Computed values

Within PBEsol, LaNi2In2 (C2/m) is found to have a density of 8.09 g/cm^3, an energy relative to the most stable decomposition products of 4 meV/atom and a density of states at the Fermi energy of 0.60 per eV per atom.

Within r²SCAN, trigonal NaScP2S6 (P-31c, No. 163) is found to have an electron effective mass of 3.64 m_0.

Within r²SCAN, orthorhombic Ta2Be3(010) surface (Cmcm, No. 63) is found to have a surface energy σ of 2.90 J/m².

monoclinic Ag5Au2 (C2/c, No. 15) was studied in r²SCAN, where its density equals 12.74 g/cm^3, its energy relative to the most stable decomposition products equals 10 meV/atom, its atomisation energy per atom equals 3.08 eV/atom and its density of states at the Fermi energy equals 0.27 per eV per atom.

IrGe2 (Fm-3m) was studied in r²SCAN, where its net magnetization equals 0.00 Bohr magnetons per atom.

A neutral vacant Te site (VTe) in rhombohedral ZnAlSbTe (R3m, No. 160) was studied in r2SCANh, where its vacancy-induced Δμ_tot equals 0.00 μB.

Within r²SCAN, orthorhombic Ba2VS4 (Pnma, No. 62) is found to have an E_f of -1.90 eV/atom.

Within r²SCAN, triclinic NiAl15Sn8O32 (P1, No. 1) is found to have an E_f of -2.57 eV/atom.

CrB-type VB (Cmcm, No. 63) was studied in r²SCAN, where its bulk elastic modulus equals 288 GPa.

Within HSE06, as a correction to r2SCAN+rVV10, rhombohedral MgC2S2O6F6(0001) surface (R-3, No. 148) is found to have an IP_HSE06 of 9.23 eV and an E_vac − E_CBM (HSE06, most stable face) of 0.30 eV.

Within r²SCAN, the (100) surface of Y5Ge4 (Cmce) is found to have a surface energy σ of 1.10 J/m².

Within r²SCAN, orthorhombic Ca3MgO4 (Cmmm, No. 65) is found to have a cell volume per atom of 12.7 Å^3/atom.

orthorhombic V5GeSi2(111) surface (Fmmm, No. 69) was studied in r²SCAN, where its surface energy σ equals 2.19 J/m².

Within r2SCAN+rVV10, tetragonal Zr3Si2(211) surface (P4/mbm, No. 127) is found to have a workfunction of 3.77 eV.

Within the study of a defect (r2SCAN, against HSE06's band edges), interstitial Cu in Sr3Ga3TaSi2O14 (P321) is found to have a defect formation energy for a midgap Fermi level, minimized over the allowed atomic chemical potentials of 2.00 eV and a formation energy of interstitial Cu at mid-gap, referenced to elemental Cu of 2.00 eV.

Within r²SCAN, hexagonal La3IrCu5(10-12) surface (P-6m2, No. 187) is found to have a surface energy σ of 1.13 J/m².